Relaxed structures from a DFT study of interstitial H near the interface of Si2N2O on Si(001)

They can include metastable forms and reference structures, such as a clean host or a free molecule. Learned potentials proposed many of the starting structures, and made any amorphous part.

A periodic cell (H9N50O25Si161, net moment 1 μB), relaxed in r2SCAN:
245
Lattice="11.5491 0 0 0 11.5491 0 -0.0578 0.2343 28.0609" pbc="T T T"
O 7.361 7.484 0.102
N 11.324 0.232 0.175
N 3.502 3.334 0.369
Si 9.492 3.912 0.725
Si 6.539 11.486 0.68
Si 1.38 0.334 0.896
Si 5.103 3.701 0.926
Si 5.898 7.63 0.867
Si 1.366 7.769 0.912
Si 9.699 0.096 0.988
Si 10.479 7.804 0.991
Si 2.076 4.023 1.151
Si 1.899 9.807 2.038
Si 5.817 1.81 2.108
Si 9.624 5.868 2.081
Si 5.963 9.642 2.098
Si 5.59 5.709 2.187
Si 9.756 9.669 2.249
Si 9.524 2.06 2.252
Si 1.672 2.083 2.416
Si 1.924 5.981 2.368
Si 7.646 5.807 3.447
Si 3.898 9.749 3.373
Si 3.808 1.911 3.483
Si 7.626 1.983 3.593
Si 11.475 5.768 3.597
Si 7.787 9.609 3.567
Si 0.093 9.74 3.611
Si 11.358 2.035 3.742
Si 3.829 5.923 3.69
Si 3.834 3.873 4.867
Si 7.672 3.93 4.897
Si 7.682 7.695 4.91
Si 11.534 7.758 4.912
Si 3.866 7.89 4.911
Si 3.827 11.584 4.878
Si 7.698 11.57 4.907
Si 11.512 0.064 5.006
Si 11.475 3.939 5.047
Si 5.743 3.926 6.247
Si 5.754 11.594 6.247
Si 1.925 0.057 6.289
Si 1.928 3.883 6.267
Si 9.541 3.924 6.336
Si 9.605 7.738 6.291
Si 1.924 7.774 6.267
Si 5.767 7.79 6.294
Si 9.58 11.579 6.327
Si 1.921 1.981 7.643
Si 5.757 1.99 7.597
Si 1.938 5.816 7.607
Si 5.734 5.831 7.632
Si 9.583 1.976 7.655
Si 9.587 5.831 7.684
Si 1.897 9.685 7.65
Si 5.759 9.709 7.656
Si 9.576 9.661 7.678
Si 3.845 2.004 8.984
Si 7.655 1.974 8.993
Si 11.529 1.982 8.988
Si 0.01 5.788 8.977
Si 3.822 5.804 9.008
Si 7.65 5.823 9.019
Si 3.827 9.696 9.014
Si 7.655 9.699 9.042
Si 11.528 9.673 9.015
Si 0.003 7.706 10.321
Si 3.824 7.738 10.331
Si 3.834 0.107 10.358
Si 7.658 0.089 10.395
Si -0.007 3.882 10.386
Si 3.815 3.886 10.403
Si 7.662 3.873 10.373
Si 7.643 7.752 10.358
Si -0.019 11.624 10.357
Si 9.612 7.708 11.636
Si 1.911 0.145 11.716
Si 9.596 3.858 11.729
Si 1.916 7.735 11.694
Si 5.719 7.705 11.708
Si 9.609 11.623 11.716
Si 5.726 0.099 11.761
Si 1.892 3.885 11.802
Si 5.748 3.855 11.751
Si 1.909 9.722 12.95
Si 9.553 5.814 13.023
Si 9.635 9.633 12.959
Si 5.687 9.656 12.994
Si 1.919 5.85 13.118
Si 5.758 5.772 13.082
Si 1.885 1.982 13.246
Si 5.734 1.996 13.218
Si 9.642 1.954 13.151
Si 7.667 9.532 14.204
Si 0.02 9.814 14.296
Si 11.464 5.939 14.358
Si 3.759 9.689 14.357
Si 7.729 1.929 14.516
Si 3.87 5.754 14.484
Si 7.671 5.752 14.452
Si 3.812 1.988 14.658
Si 11.493 2.009 14.658
Si 11.446 7.946 15.62
Si 7.664 11.361 15.59
Si 7.586 7.73 15.717
Si 3.82 7.753 15.685
Si -0.033 4.132 15.818
Si 7.808 3.877 15.9
Si 3.818 11.484 15.885
Si 11.444 11.497 15.951
Si 3.801 3.962 16.072
Si 1.794 7.216 16.687
Si 9.524 8.211 16.907
Si 5.849 10.701 16.897
Si 5.658 8.175 17.063
Si 5.885 3.663 17.225
Si 9.368 11.121 17.169
Si 9.725 4.405 17.312
Si 1.765 4.504 17.291
Si 1.86 11.284 17.264
H 2.949 9.25 17.776
O 9.292 1.004 18.013
N 1.653 6.108 18.042
N 9.091 9.588 18.045
N 2.08 9.703 18.04
N 6.08 2.199 18.274
H 10.062 3.343 18.282
O 5.318 7.279 18.437
O 1.431 3.464 18.517
Si 9.769 6.577 18.46
N 6.3 4.7 18.617
Si 6.155 0.504 18.734
N 1.909 0.734 18.664
N 8.267 7.155 19.108
Si 5.503 5.984 19.425
Si 8.857 1.472 19.494
Si 1.723 2.233 19.494
Si 6.644 3.277 19.507
Si 8.302 8.855 19.479
N 11.036 7.053 19.621
N 4.851 11.225 19.611
Si 3.311 0.369 19.742
Si 1.125 6.545 19.664
Si 1.696 9.499 19.701
N 7.502 0.491 19.882
H 7.925 6.678 19.937
O 6.82 9.399 19.936
N 3.38 2.072 20.02
N 8.244 3.031 19.971
N 4.11 5.151 20.009
O 0.101 9.655 19.95
N 2.136 7.926 20.298
O 10.134 1.199 20.456
Si 4.13 3.435 20.694
Si 10.868 8.418 20.69
N 2.522 10.665 20.66
N 1.339 5.335 20.807
O 6.273 6.484 20.831
Si 5.516 10.026 20.756
O 5.725 3.147 20.858
N 9.252 8.818 20.929
N 0.813 2.512 20.998
Si 3.001 5.494 21.252
N 4.735 8.605 21.437
Si 7.493 0.352 21.597
Si 10.84 2.096 21.618
Si 8.424 3.283 21.69
O 10.034 3.522 21.805
Si 1.348 3.932 21.821
Si 3.082 8.148 21.805
N 3.066 3.909 21.902
N 6.024 11.152 21.995
H 7.679 4.455 22.128
Si 5.915 7.463 22.108
O -0.009 8.224 22.166
Si 2.423 10.799 22.326
N 8.716 10.995 22.339
N 8.035 1.786 22.496
N 3.057 6.606 22.522
Si 8.699 9.311 22.473
N 7.183 8.487 22.736
O 3.611 0.189 22.792
O 1.066 11.435 22.875
N 2.593 9.265 22.997
Si 5.145 0.335 23.241
N 10.745 1.445 23.235
Si 9.134 0.732 23.417
N 5.174 2.049 23.393
H 6.05 2.552 23.431
N 0.814 4.287 23.462
N 5.383 6.4 23.467
H 6.81 8.819 23.627
Si 11.108 8.088 23.732
Si 0.808 1.108 23.909
O 7.945 6.073 23.861
N 10.535 6.512 23.93
N 9.745 9.141 23.907
N 2.197 2.146 23.971
Si 3.776 5.99 23.996
Si 3.875 2.618 24.31
Si 11.318 5.122 24.441
N 3.503 4.33 24.459
Si 6.527 5.975 24.614
Si 1.896 3.696 24.688
Si 2.2 9.365 24.654
Si 9.209 5.958 24.816
N 0.879 8.225 24.845
N 5.433 11.362 24.832
N 8.52 11.576 24.909
N 9.872 4.368 25.021
H 1.783 10.7 24.963
H 5.239 10.415 25.133
O 6.554 4.474 25.227
Si 9.211 10.044 25.277
N 3.206 6.8 25.413
O 0.571 0.735 25.471
O 3.465 9.309 25.745
O 6.436 7.119 25.778
N 0.661 5.553 25.895
Si 1.509 6.998 25.883
N 4.123 2.078 25.977
Si 5.416 0.979 26.084
O 8.082 9.198 26.103
N 6.859 1.961 26.154
O 8.919 6.695 26.236
N 9.788 1.749 26.33
N 1.633 3.257 26.35
O 10.417 10.5 26.281
Si 8.253 0.986 26.374
Si 9.757 3.445 26.449
Si 10.974 0.489 26.551
Si 6.873 3.63 26.603
Si 7.703 7.714 26.604
Si 3.553 7.954 26.656
Si 2.939 2.439 27.154
Si 0.793 4.433 27.273
N 8.366 3.894 27.369
N 1.991 7.687 27.396
O 5.439 11.661 27.472
O 5.775 4.242 27.579
H 10.024 8.18 27.638
N 10.784 3.986 27.702
O 4.719 8.024 27.736
O 2.402 1.017 27.791
N 8.139 0.286 28.007

A periodic cell (H9N50O25Si161, net moment 1 μB), relaxed in r2SCAN:
245
Lattice="11.5491 0 0 0 11.5491 0 -0.0578 0.2343 28.0609" pbc="T T T"
O 7.364 7.473 0.108
N 11.324 0.228 0.17
N 3.502 3.332 0.366
Si 9.488 3.906 0.723
Si 6.538 11.477 0.672
Si 1.378 0.331 0.897
Si 5.104 3.699 0.919
Si 5.899 7.63 0.871
Si 1.364 7.773 0.914
Si 9.699 0.096 0.987
Si 10.478 7.808 0.992
Si 2.077 4.023 1.15
Si 1.898 9.811 2.041
Si 5.816 1.808 2.1
Si 9.622 5.869 2.076
Si 5.965 9.643 2.1
Si 5.589 5.708 2.184
Si 9.524 2.06 2.252
Si 9.757 9.674 2.252
Si 1.67 2.085 2.414
Si 1.924 5.983 2.366
Si 7.646 5.815 3.444
Si 3.899 9.761 3.373
Si 3.809 1.918 3.481
Si 7.622 1.988 3.589
Si 11.474 5.776 3.594
Si 7.788 9.62 3.569
Si 0.094 9.751 3.614
Si 11.358 2.044 3.742
Si 3.829 5.93 3.687
Si 3.831 0.047 4.881
Si 3.834 3.883 4.864
Si 7.671 3.939 4.893
Si 7.683 7.705 4.908
Si 11.536 7.769 4.908
Si 3.867 7.901 4.906
Si 7.699 11.582 4.909
Si 11.512 0.077 5.01
Si 11.476 3.95 5.046
Si 5.744 3.941 6.245
Si 1.927 0.075 6.29
Si 5.757 0.063 6.252
Si 1.929 3.899 6.266
Si 9.542 3.94 6.333
Si 1.926 7.791 6.262
Si 5.766 7.809 6.288
Si 9.609 7.755 6.285
Si 9.58 11.597 6.33
Si 1.924 2 7.645
Si 5.763 2.013 7.603
Si 1.941 5.835 7.602
Si 5.732 5.853 7.623
Si 1.9 9.701 7.649
Si 9.583 1.997 7.658
Si 9.592 5.851 7.676
Si 5.761 9.725 7.657
Si 9.58 9.676 7.677
Si -0.018 2.005 8.988
Si 3.849 2.027 8.986
Si 7.661 2.008 9.004
Si 0.014 5.811 8.973
Si 3.823 5.827 9.004
Si 7.652 5.857 9.001
Si -0.017 9.693 9.014
Si 3.829 9.717 9.014
Si 7.659 9.72 9.041
Si 0.009 7.728 10.322
Si 3.826 7.76 10.33
Si -0.016 0.096 10.355
Si 3.838 0.129 10.357
Si 7.662 0.112 10.393
Si -0.002 3.909 10.382
Si 3.818 3.914 10.402
Si 7.669 3.928 10.367
Si 7.646 7.772 10.357
Si 9.617 7.738 11.637
Si 9.613 0.105 11.713
Si 1.914 0.172 11.714
Si 5.756 3.901 11.743
Si 9.603 3.92 11.726
Si 5.721 7.735 11.708
Si 1.921 7.763 11.698
Si 5.733 0.129 11.757
Si 1.895 3.903 11.802
Si 5.689 9.686 12.993
Si 9.64 9.662 12.954
Si 1.91 9.753 12.952
Si 9.635 2.009 13.116
Si 5.759 5.81 13.095
Si 1.923 5.87 13.114
Si 9.583 5.865 13.057
Si 5.743 2.039 13.193
Si 1.887 2.004 13.252
Si 7.672 9.546 14.201
Si 0.02 9.824 14.298
Si 11.498 5.993 14.402
Si 3.764 9.701 14.358
Si 7.733 1.952 14.495
Si 3.867 5.77 14.489
Si 7.68 5.775 14.462
Si 3.831 2.021 14.647
Si 11.471 2.064 14.63
Si 7.669 11.383 15.575
Si 7.604 7.749 15.725
Si 3.784 7.764 15.691
Si -0.006 7.998 15.696
Si -0.009 4.166 15.84
Si 7.81 3.884 15.896
Si 3.878 11.52 15.854
Si 11.385 11.555 15.885
Si 3.802 3.978 16.083
Si 9.559 8.217 16.911
Si 5.869 10.689 16.89
Si 1.852 0.367 16.959
Si 1.878 7.714 17.076
Si 5.649 8.154 17.056
Si 5.888 3.659 17.226
Si 9.359 11.126 17.164
Si 9.726 4.408 17.309
Si 1.785 4.577 17.33
H 3.124 9.441 17.914
O 9.284 1.006 18.011
N 2.142 9.194 18.033
N 9.092 9.593 18.042
N 1.683 6.21 18.053
N 6.078 2.186 18.271
H 10.062 3.343 18.278
O 5.307 7.253 18.434
O 1.472 3.507 18.545
Si 9.761 6.563 18.461
N 1.899 0.728 18.64
N 6.297 4.685 18.627
Si 6.153 0.488 18.728
N 8.257 7.154 19.089
Si 5.495 5.966 19.433
Si 8.851 1.457 19.495
Si 1.729 2.243 19.503
Si 6.642 3.258 19.509
Si 8.297 8.85 19.469
N 4.839 11.194 19.593
Si 3.298 0.342 19.706
Si 1.11 6.494 19.709
N 11.012 6.98 19.662
Si 1.697 9.373 19.687
N 7.496 0.474 19.879
H 7.903 6.677 19.913
O 6.81 9.379 19.929
O 0.099 9.562 19.885
N 3.379 2.043 20.019
N 8.243 3.015 19.974
N 4.109 5.127 20.033
N 2.091 7.847 20.413
O 10.129 1.174 20.452
N 2.5 10.604 20.581
Si 4.133 3.405 20.706
Si 10.853 8.374 20.692
Si 5.504 9.995 20.75
N 1.337 5.279 20.832
O 6.276 6.465 20.834
O 5.728 3.117 20.86
N 9.244 8.803 20.924
N 0.813 2.478 21.002
Si 2.998 5.463 21.279
N 4.723 8.571 21.442
Si 7.488 0.329 21.595
Si 10.835 2.066 21.616
Si 8.423 3.262 21.693
O 10.034 3.493 21.807
Si 1.354 3.885 21.845
Si 3.074 8.098 21.847
N 3.072 3.869 21.919
N 6.019 11.125 21.984
H 7.682 4.434 22.136
Si 5.914 7.438 22.113
O -0.029 8.233 22.174
Si 2.412 10.767 22.263
N 8.71 10.973 22.339
N 8.03 1.763 22.495
Si 8.695 9.289 22.473
N 3.049 6.56 22.566
N 7.178 8.468 22.736
O 3.603 11.732 22.676
O 1.069 11.415 22.836
N 2.599 9.261 22.994
Si 5.116 0.316 23.208
N 10.744 1.411 23.23
Si 9.127 0.708 23.417
N 5.163 2.026 23.384
H 6.049 2.512 23.434
N 0.81 4.247 23.479
N 5.387 6.375 23.476
H 6.803 8.806 23.625
Si 11.107 8.079 23.741
Si 0.81 1.071 23.896
O 7.953 6.063 23.865
N 10.546 6.499 23.933
N 9.735 9.122 23.915
N 2.201 2.108 23.975
Si 3.783 5.958 24.026
Si 3.877 2.595 24.314
Si 11.325 5.107 24.45
N 3.499 4.3 24.475
Si 6.536 5.955 24.617
Si 1.894 3.657 24.699
Si 2.201 9.367 24.65
Si 9.218 5.948 24.821
N 0.887 8.22 24.845
N 5.378 11.345 24.805
N 8.508 11.557 24.909
N 9.875 4.358 25.025
H 1.797 10.706 24.954
H 5.211 10.394 25.109
O 6.56 4.45 25.218
Si 9.2 10.028 25.282
N 3.215 6.777 25.436
O 0.563 0.703 25.458
O 3.465 9.295 25.739
O 6.439 7.089 25.789
N 0.663 5.546 25.903
Si 1.514 6.991 25.889
N 4.124 2.062 25.982
Si 5.408 0.954 26.071
N 6.852 1.94 26.145
O 8.068 9.184 26.105
O 8.927 6.688 26.24
N 9.786 1.734 26.319
O 10.405 10.485 26.285
Si 8.251 0.973 26.371
N 1.624 3.234 26.358
Si 9.757 3.43 26.449
Si 10.97 0.473 26.547
Si 6.87 3.609 26.598
Si 7.703 7.697 26.61
Si 3.555 7.949 26.663
Si 2.941 2.428 27.159
Si 0.79 4.421 27.276
N 8.362 3.874 27.367
N 1.99 7.691 27.4
O 5.45 11.628 27.454
O 5.773 4.231 27.569
H 10.022 8.19 27.64
N 10.781 3.974 27.703
O 4.724 8.033 27.738
O 2.409 1.005 27.797
N 8.14 0.281 28.006

A periodic cell (H9N50O25Si161, charge +1), relaxed in r2SCAN:
245
Lattice="11.5491 0 0 0 11.5491 0 -0.0578 0.2343 28.0609" pbc="T T T"
O 7.353 7.483 0.107
N 11.32 0.229 0.171
N 3.495 3.326 0.359
Si 9.486 3.91 0.724
Si 6.532 11.477 0.672
Si 1.377 0.324 0.898
Si 5.096 3.697 0.918
Si 5.89 7.628 0.877
Si 1.357 7.761 0.917
Si 9.695 0.095 0.99
Si 10.472 7.804 0.993
Si 2.071 4.018 1.146
Si 1.896 9.802 2.041
Si 5.814 1.807 2.098
Si 9.619 5.868 2.082
Si 5.96 9.643 2.102
Si 5.586 5.703 2.188
Si 9.524 2.06 2.25
Si 9.754 9.671 2.254
Si 1.669 2.079 2.413
Si 1.921 5.976 2.369
Si 7.644 5.811 3.448
Si 3.897 9.757 3.378
Si 3.808 1.916 3.481
Si 7.622 1.988 3.587
Si 11.472 5.772 3.599
Si 7.785 9.617 3.571
Si 0.091 9.745 3.617
Si 11.358 2.04 3.742
Si 3.828 5.926 3.691
Si 3.832 0.045 4.882
Si 3.837 3.878 4.866
Si 7.673 3.934 4.895
Si 7.684 7.702 4.912
Si 11.535 7.763 4.916
Si 3.87 7.896 4.913
Si 7.701 11.581 4.908
Si 11.514 0.074 5.011
Si 11.478 3.945 5.048
Si 5.746 3.937 6.247
Si 1.93 0.073 6.291
Si 5.761 0.062 6.254
Si 1.932 3.894 6.266
Si 9.544 3.935 6.335
Si 9.607 7.749 6.295
Si 1.928 7.786 6.268
Si 5.772 7.803 6.298
Si 9.581 11.596 6.332
Si 1.929 1.997 7.647
Si 5.768 2.01 7.607
Si 1.947 5.827 7.605
Si 5.742 5.842 7.634
Si 9.587 1.995 7.663
Si 9.593 5.84 7.686
Si 1.906 9.7 7.65
Si 5.769 9.725 7.661
Si 9.582 9.676 7.68
Si -0.011 2.002 8.991
Si 3.855 2.025 8.989
Si 7.665 2.008 9.011
Si 0.02 5.802 8.974
Si 3.83 5.819 9.009
Si 7.657 5.836 9.024
Si -0.012 9.693 9.013
Si 3.837 9.716 9.015
Si 7.666 9.722 9.051
Si 0.017 7.724 10.313
Si 3.836 7.756 10.326
Si -0.006 0.095 10.357
Si 3.847 0.128 10.361
Si 7.672 0.12 10.404
Si 0.007 3.902 10.389
Si 3.828 3.907 10.411
Si 7.675 3.905 10.409
Si 7.656 7.766 10.355
Si 9.629 7.728 11.628
Si 9.628 0.109 11.722
Si 1.924 0.168 11.717
Si 5.732 7.727 11.702
Si 1.928 7.762 11.687
Si 5.739 0.131 11.767
Si 1.905 3.904 11.808
Si 5.747 3.886 11.784
Si 9.629 3.9 11.756
Si 1.918 9.746 12.947
Si 9.646 9.655 12.937
Si 5.707 9.679 12.98
Si 5.764 5.819 13.109
Si 1.933 5.877 13.108
Si 9.597 5.863 13.056
Si 5.736 2.016 13.246
Si 9.68 1.989 13.168
Si 1.901 2.002 13.253
Si 7.686 9.535 14.187
Si 3.785 9.701 14.334
Si 0.016 9.826 14.278
Si 11.512 5.995 14.395
Si 7.755 1.957 14.511
Si 3.865 5.809 14.495
Si 7.697 5.776 14.461
Si -0.014 2.047 14.69
Si 3.803 2.004 14.694
Si 7.724 11.378 15.553
Si 7.626 7.748 15.724
Si 3.788 7.806 15.715
Si 0 8.004 15.673
Si 7.845 3.895 15.902
Si 0.022 4.192 15.856
Si 3.808 11.462 15.892
Si 11.459 11.498 15.937
Si 3.82 4.018 16.073
Si 5.894 10.703 16.805
Si 9.576 8.219 16.911
Si 5.671 8.151 17.046
Si 1.876 7.87 17.087
Si 5.908 3.696 17.203
Si 9.394 11.114 17.166
Si 9.759 4.416 17.327
Si 1.824 4.654 17.326
Si 1.842 11.113 17.255
O 9.286 1.008 17.993
N 1.707 6.311 18.039
N 1.954 9.458 17.998
N 9.11 9.591 18.057
N 6.093 2.204 18.243
H 10.102 3.348 18.294
O 5.327 7.276 18.441
O 1.551 3.517 18.504
Si 9.779 6.576 18.466
Si 6.229 0.516 18.634
N 1.938 0.668 18.616
N 6.309 4.7 18.619
H 4.591 10.412 18.758
N 8.268 7.15 19.096
Si 1.738 2.222 19.435
Si 5.507 5.978 19.429
Si 8.86 1.47 19.475
Si 6.65 3.272 19.493
Si 8.319 8.842 19.478
N 4.824 11.077 19.512
Si 1.118 6.549 19.688
N 11.025 7.042 19.654
Si 1.651 9.443 19.694
Si 3.25 0.351 19.756
N 7.487 0.489 19.852
H 7.927 6.671 19.925
O 6.824 9.385 19.933
N 3.396 2.025 20.01
N 8.248 3.023 19.956
N 4.119 5.13 20.016
O 0.074 9.65 20.021
O 10.121 1.161 20.441
N 2.108 7.908 20.355
N 2.51 10.618 20.63
Si 4.135 3.412 20.692
Si 10.849 8.397 20.731
O 5.728 3.112 20.837
N 1.339 5.305 20.786
O 6.28 6.466 20.838
Si 5.57 9.935 20.841
N 0.809 2.484 20.937
N 9.231 8.79 20.951
Si 2.996 5.465 21.253
N 4.724 8.558 21.461
Si 7.48 0.364 21.575
Si 10.843 2.061 21.59
Si 8.436 3.28 21.675
O 10.049 3.495 21.773
Si 1.334 3.898 21.798
Si 3.06 8.115 21.835
N 3.053 3.87 21.884
N 5.974 11.2 21.932
H 7.703 4.46 22.112
Si 5.908 7.412 22.132
O -0.016 8.207 22.195
Si 2.4 10.768 22.31
N 8.669 10.984 22.334
N 8.026 1.784 22.475
N 3.043 6.569 22.533
Si 8.679 9.301 22.486
O 3.586 0.196 22.709
N 7.135 8.513 22.724
O 1.05 11.414 22.852
N 2.598 9.254 23.011
Si 5.101 0.352 23.218
N 10.735 1.418 23.209
Si 9.116 0.721 23.41
N 5.141 2.057 23.372
N 0.788 4.255 23.434
H 6.025 2.545 23.454
N 5.374 6.366 23.476
H 6.745 8.866 23.601
Si 11.093 8.082 23.756
Si 0.793 1.085 23.899
O 7.933 6.087 23.864
N 10.523 6.506 23.937
N 9.724 9.136 23.911
N 2.176 2.128 23.961
Si 3.763 5.966 24.011
Si 3.848 2.608 24.314
Si 11.302 5.103 24.419
N 3.473 4.313 24.456
Si 6.522 5.96 24.628
Si 1.863 3.683 24.689
Si 2.191 9.361 24.672
Si 9.198 5.952 24.824
N 5.395 11.357 24.795
N 0.869 8.223 24.86
N 8.503 11.571 24.901
N 9.855 4.359 25.011
H 1.79 10.707 24.951
H 5.202 10.41 25.097
O 6.557 4.454 25.218
Si 9.188 10.04 25.284
N 3.204 6.796 25.413
O 0.551 0.706 25.455
O 6.42 7.102 25.788
O 3.45 9.304 25.763
N 0.681 5.515 25.857
Si 1.506 6.98 25.882
N 4.112 2.062 25.97
Si 5.406 0.963 26.072
N 6.847 1.948 26.14
O 8.055 9.19 26.095
O 8.907 6.689 26.242
N 9.782 1.742 26.318
N 1.615 3.223 26.348
O 10.394 10.493 26.284
Si 8.246 0.983 26.374
Si 9.747 3.438 26.445
Si 10.964 0.479 26.551
Si 6.864 3.615 26.602
Si 7.688 7.706 26.611
Si 3.544 7.944 26.669
Si 2.93 2.421 27.155
Si 0.788 4.414 27.266
N 8.356 3.879 27.368
N 1.98 7.662 27.399
O 5.444 11.633 27.448
O 5.761 4.236 27.565
H 10.016 8.184 27.64
N 10.773 3.994 27.69
O 4.711 8.019 27.744
O 2.403 0.997 27.791
N 8.135 0.285 28.003

A periodic cell (H9N50O25Si161, charge +1), relaxed in r2SCAN:
245
Lattice="11.5491 0 0 0 11.5491 0 -0.0578 0.2343 28.0609" pbc="T T T"
O 7.358 7.48 0.111
N 11.324 0.231 0.172
N 3.498 3.334 0.361
Si 9.489 3.91 0.72
Si 6.536 11.481 0.677
Si 1.38 0.332 0.897
Si 5.099 3.7 0.922
Si 5.893 7.631 0.874
Si 1.359 7.77 0.915
Si 9.698 0.097 0.989
Si 10.474 7.808 0.993
Si 2.072 4.024 1.144
Si 1.897 9.809 2.041
Si 5.814 1.81 2.103
Si 9.62 5.87 2.078
Si 5.962 9.645 2.103
Si 5.585 5.709 2.187
Si 9.524 2.063 2.25
Si 9.755 9.674 2.254
Si 1.669 2.086 2.413
Si 1.92 5.982 2.367
Si 7.644 5.815 3.445
Si 3.897 9.759 3.377
Si 3.807 1.919 3.482
Si 7.623 1.991 3.589
Si 11.471 5.777 3.597
Si 7.786 9.62 3.572
Si 0.092 9.749 3.616
Si 11.357 2.044 3.741
Si 3.826 5.93 3.689
Si 3.829 0.048 4.882
Si 3.833 3.883 4.865
Si 7.671 3.939 4.894
Si 7.682 7.705 4.911
Si 11.533 7.767 4.914
Si 3.867 7.899 4.912
Si 7.698 11.584 4.909
Si 11.511 0.078 5.01
Si 11.475 3.95 5.046
Si 5.743 3.941 6.245
Si 1.926 0.075 6.291
Si 5.757 0.064 6.252
Si 1.928 3.898 6.265
Si 9.541 3.939 6.333
Si 1.925 7.789 6.267
Si 5.769 7.806 6.296
Si 9.604 7.752 6.294
Si 9.578 11.599 6.332
Si 1.924 2.001 7.645
Si 5.762 2.014 7.603
Si 1.941 5.831 7.604
Si 5.736 5.845 7.631
Si 1.9 9.703 7.65
Si 9.582 1.999 7.661
Si 9.588 5.844 7.684
Si 5.763 9.728 7.659
Si 9.578 9.679 7.68
Si -0.017 2.006 8.989
Si 3.849 2.028 8.986
Si 7.658 2.011 9.007
Si 0.013 5.807 8.972
Si 3.824 5.822 9.007
Si 7.651 5.838 9.021
Si -0.018 9.696 9.014
Si 3.831 9.72 9.014
Si 7.66 9.726 9.049
Si 0.008 7.726 10.313
Si 3.827 7.759 10.324
Si -0.014 0.1 10.356
Si 3.839 0.133 10.358
Si 7.663 0.124 10.4
Si 0 3.908 10.387
Si 3.82 3.91 10.408
Si 7.666 3.907 10.404
Si 7.647 7.769 10.351
Si 9.617 7.732 11.628
Si 9.618 0.117 11.719
Si 1.917 0.173 11.715
Si 9.619 3.9 11.75
Si 5.723 7.73 11.699
Si 1.92 7.763 11.686
Si 5.73 0.137 11.763
Si 1.897 3.907 11.806
Si 5.738 3.886 11.781
Si 1.904 9.748 12.94
Si 9.637 9.662 12.932
Si 9.583 5.862 13.049
Si 5.697 9.683 12.972
Si 5.751 5.82 13.104
Si 1.926 5.879 13.11
Si 5.725 2.019 13.246
Si 9.668 1.994 13.168
Si 1.889 2.008 13.252
Si 7.674 9.568 14.183
Si 3.774 9.716 14.323
Si 0.005 9.835 14.274
Si 11.497 5.987 14.385
Si 7.744 1.963 14.511
Si 3.861 5.798 14.502
Si 7.681 5.763 14.455
Si -0.027 2.046 14.688
Si 3.79 2.005 14.692
Si -0.018 7.999 15.65
Si 7.695 11.396 15.57
Si 7.663 7.749 15.693
Si 3.765 7.809 15.7
Si 7.827 3.893 15.912
Si 0.005 4.19 15.851
Si 3.779 11.467 15.888
Si 11.444 11.5 15.939
Si 3.809 4.01 16.087
Si 5.855 10.793 16.849
Si 9.582 8.235 16.921
Si 5.706 8.326 16.884
Si 1.841 7.87 17.077
Si 5.896 3.674 17.227
Si 9.376 11.131 17.168
Si 9.744 4.419 17.326
Si 1.803 4.638 17.326
Si 1.829 11.113 17.257
O 9.283 1.018 18.001
N 1.702 6.306 18.031
N 1.92 9.445 17.981
N 9.104 9.599 18.053
N 6.079 2.205 18.272
H 10.083 3.359 18.298
O 1.511 3.507 18.499
Si 9.763 6.579 18.464
O 5.192 7.284 18.521
N 1.937 0.66 18.606
N 6.325 4.708 18.634
Si 6.154 0.506 18.738
H 4.35 7.676 18.824
N 8.243 7.157 19.086
Si 1.731 2.203 19.427
Si 8.855 1.459 19.49
Si 6.652 3.259 19.514
Si 5.525 5.893 19.529
Si 8.302 8.856 19.48
N 11.017 7.036 19.647
N 4.859 11.2 19.598
Si 3.316 0.333 19.715
Si 1.114 6.544 19.685
Si 1.656 9.45 19.685
N 7.498 0.481 19.877
H 7.936 6.687 19.933
O 6.811 9.381 19.922
N 3.375 2.037 19.98
N 8.249 3.018 19.974
N 4.103 5.12 20.034
O 0.078 9.638 20.023
N 2.139 7.9 20.321
O 10.127 1.157 20.444
N 2.518 10.619 20.606
Si 4.112 3.381 20.703
Si 10.842 8.392 20.727
N 1.336 5.306 20.791
Si 5.52 10.015 20.759
N 0.807 2.478 20.937
O 5.716 3.127 20.851
O 6.3 6.46 20.872
N 9.223 8.781 20.947
Si 2.985 5.457 21.276
N 4.734 8.57 21.413
Si 7.497 0.338 21.599
Si 10.847 2.052 21.596
Si 8.441 3.265 21.695
O 10.054 3.487 21.785
Si 1.323 3.888 21.798
Si 3.079 8.124 21.82
N 3.042 3.862 21.895
N 6.028 11.137 21.992
H 7.705 4.443 22.133
Si 5.913 7.454 22.146
O -0.013 8.188 22.184
Si 2.42 10.777 22.282
N 8.719 10.979 22.335
N 8.04 1.77 22.494
N 3.051 6.578 22.532
Si 8.689 9.297 22.492
O 3.612 0.19 22.693
N 7.165 8.49 22.761
O 1.072 11.417 22.843
N 2.607 9.26 22.992
Si 5.125 0.33 23.221
N 10.752 1.414 23.218
Si 9.138 0.712 23.419
N 5.16 2.043 23.376
N 0.796 4.252 23.441
H 6.045 2.528 23.46
N 5.376 6.391 23.483
H 6.797 8.824 23.654
Si 11.102 8.071 23.751
Si 0.812 1.077 23.9
O 7.938 6.066 23.869
N 10.528 6.497 23.936
N 9.739 9.127 23.915
N 2.196 2.119 23.965
Si 3.77 5.972 24.016
Si 3.868 2.604 24.314
N 3.487 4.313 24.449
Si 11.31 5.099 24.428
Si 6.524 5.961 24.629
Si 1.88 3.673 24.68
Si 2.2 9.36 24.652
Si 9.204 5.942 24.826
N 0.884 8.217 24.845
N 5.388 11.355 24.813
H 1.794 10.701 24.945
N 8.513 11.56 24.905
N 9.864 4.351 25.014
H 5.21 10.406 25.115
O 6.544 4.454 25.221
Si 9.204 10.031 25.287
N 3.207 6.787 25.423
O 0.563 0.705 25.458
O 3.459 9.297 25.744
O 6.431 7.1 25.793
N 0.67 5.53 25.872
Si 1.508 6.984 25.885
N 4.123 2.072 25.976
Si 5.408 0.964 26.079
N 6.853 1.945 26.142
O 8.071 9.183 26.102
O 8.916 6.681 26.245
N 9.787 1.735 26.317
N 1.624 3.235 26.343
O 10.409 10.487 26.287
Si 8.251 0.976 26.373
Si 9.753 3.43 26.446
Si 10.973 0.476 26.55
Si 6.867 3.613 26.601
Si 7.699 7.7 26.615
Si 3.548 7.948 26.665
Si 2.936 2.431 27.154
Si 0.79 4.418 27.264
N 8.361 3.877 27.364
N 1.983 7.677 27.397
O 5.443 11.641 27.461
O 5.772 4.234 27.574
H 10.017 8.188 27.641
N 10.779 3.983 27.694
O 4.715 8.028 27.741
O 2.405 1.008 27.792
N 8.138 0.283 28.006
